At the HSE level, InBiS2 [P21/m] shows an electronic density of states near the Fermi level (within about 0.2 eV) of 0.130 states/eV per atom.
At the HSE level, the (100) face of CoGe₂Y [Cmcm, No. 63] (6.1 Å film) shows an electronic density of states near the Fermi level (within about 0.2 eV) of 0.515 states/eV per atom.
At the LDA level, a thin film exposing the (110) face of AlCuPdZn (about 11 Å thick, with Sn for the outermost Al) shows an electronic density of states near the Fermi level (within about 0.2 eV) of 0.298 states/eV per atom.
According to GGA-PBEsol, a (100) film of CaNiPN (about 7 Å thick (on the ordered crystal's own axes), with Pb for the outermost Ca) has an electronic density of states near the Fermi level (within about 0.2 eV) of 0.428 states/eV per atom.
At the HSE level, the (101) face of Mn₂Pd₃ [I4/mmm, No. 139] (9.0 Å film) (remark: not the ground state) shows an electronic density of states near the Fermi level (within about 0.2 eV) of 0.270 states/eV per atom, a degree of spin polarisation around EF of -17.08 % and a highest spin magnetic moment among all atomic sites of 4.533 μ_B.
According to GGA-PBEsol, the (101) surface of BaLa2Zn3 [P4/mmm] (14.3 Å film) has an electronic density of states near the Fermi level (within about 0.2 eV) of 0.959 states/eV per atom.
According to HSE, the (101̄0) face of IrLa₃Ni₂Zn₃ [P6̄2m, No. 189] (6.2 Å film) has an electronic density of states near the Fermi level (within about 0.2 eV) of 0.588 states/eV per atom.
At the WC level, a thin film exposing the (110) face of AlAuTa₂ (about 8 Å thick) shows an electronic density of states near the Fermi level (within about 0.2 eV) of 0.807 states/eV per atom.